Calculated properties

At the rev-vdW-DF2 level, layer of Si adatoms on the (110) surface of CoSi2 with mixed Co-Si termination (supercell area of 1.21 nm²) (remark: at best metastable in rev-vdW-DF2) shows a work function (16.5 per nm²) of 4.36 eV and a mean Bader charge per adsorbate (16.5 per nm²) of 0.04 e.
At the r²SCAN level, an O atom (bonded to 3 In and 1 Ga at 1.86 to 2.31 Å) in a-InGaZnO4 model prepared by cooling at 3 K/ps (defect-free, melt-quenched sample 1) (remark: such values missed their lab check; a learned potential made the glass) shows a quadrupole coupling C_Q of ¹⁷O of -1.88 MHz and a field-gradient asymmetry η of 0.55.
According to harmonic transition-state theory on RPBE//rev-vdW-DF2, scission of surface-bound Zn(C2H5)2 into surface-bound Zn(C2H5) and C2H5 on Ir(111) (remark: it probably has a faster way to split; further bonds break past the saddle) has a log10 of the forward rate constant in s⁻¹ (200 °C) of 12.2, a log10 of the forward rate constant in s⁻¹ (300 °C) of 12.2, a log10 of the forward rate constant in s⁻¹ (400 °C) of 12.3, a log10 of the backward rate constant in s⁻¹ (300 °C, per site at unit coverages) of -1.2 and a log10 of the reaction probability per collision from the gas (300 °C) of -6.1.
At the r2SCAN with a full core hole level, an O atom (neighbours Zn at 1.98 Å (which has 4 O), In at 2.10 Å (6 O), In at 2.15 Å (6 O), In at 2.28 Å (6 O)) in In-Ga-Zn oxide (amorphous, 5:1:6 metal atomic ratio) (defect-free, melt-quenched sample 3, broadened by 1 eV, energy scale aligned to the experimental peak of ZnO) (remark: not checked against measurements; a learned potential made the glass) shows a peak cross-section of the O K-edge absorption (1st of 4 peaks) of 0.87 Mb, a peak cross-section of the O K-edge absorption (2nd of 4 peaks) of 0.78 Mb, a peak cross-section of the O K-edge absorption (3rd of 4 peaks) of 0.75 Mb and a peak cross-section of the O K-edge absorption (4th of 4 peaks) of 0.32 Mb.